| Crystal | Space group | System | Theory | Remark | Result |
|---|---|---|---|---|---|
| tungsten disilicide | I4/mmm | migration of the palladium interstitial | RPBE on r2SCAN geometries | not checked against measurements; may not be converged with the cell's size | transition-state solution energy of Pd, highest saddle, vs. elemental bulk Pd 7.25 eV |
| tantalum | P42/mnm | migration of the zinc interstitial | r2SCAN meta-GGA | not checked against measurements | transition-state solution energy of Zn, highest saddle, vs. elemental bulk Zn 3.70 eV |
| hafnium | P63/mmc | migration of the silver interstitial | r2SCAN meta-GGA | not checked against measurements | transition-state solution energy of Ag, highest saddle, vs. elemental bulk Ag 3.70 eV |
| molybdenum disilicide | I4/mmm | migration of the indium interstitial | RPBE on r2SCAN geometries | not checked against measurements; may not be converged with the cell's size; a lower, disordered structure isn't counted | transition-state solution energy of In, highest saddle, vs. elemental bulk In 9.08 eV |
| titanium diboride | P6/mmm | migration of the lithium interstitial | RPBE on r2SCAN geometries | not checked against measurements; may not be converged with the cell's size | transition-state solution energy of Li, highest saddle, vs. elemental bulk Li 6.62 eV |